DFT results

Ni<sub>2</sub>BiPO<sub>7</sub> [Cm], in the unit cell of Ni<sub>2</sub>VPO<sub>7</sub> by r2SCAN meta-GGA -> net magnetic moment 0.4 μB per atom
CaAl2B2O7 [R32], at 2 GPa by HSEsol -> computed band gap 6.5 eV